Simulation summary

Within HSE06 hybrid DFT, Ba on Hf's site next to interstitial F in monoclinic HfO2 (P21/c) (remark: Ba_Hf–F_i can rearrange into a lower defect; the host may rearrange around Ba_Hf(0); the host may rearrange around F_i(0); F_i can rearrange into a lower defect) is found to have an E_bind (> 0 is attractive) for neutral pair from neutral constituents of 1.49 eV.